Ca2LaCd2Ge2O8(AsO4) (Ibca, no. 73) by r2SCAN -> formation energy -2.30 eV per atom
TcAl2 (I4/mmm) by r2SCAN -> formation energy -0.45 eV per atom
InGa3Sb4 (P-43m, no. 215) by r2SCAN+rVV10 -> formation energy -0.19 eV per atom
trigonal Ti2C (R-3m, no. 166) by r2SCAN -> formation energy -0.73 eV per atom
Zr2TaC2 (C2/c, no. 15) by r2SCAN -> formation energy -0.81 eV per atom
Ca2HgO2(O2) (R-3m, no. 166) by r2SCAN -> formation energy -1.97 eV per atom
B5O6Cl3 (R-3c, no. 167) by HSE06 -> formation energy -2.05 eV per atom
Co2ZnGa4Ge (P-1, no. 2) by rev-vdW-DF2 -> formation energy -0.20 eV per atom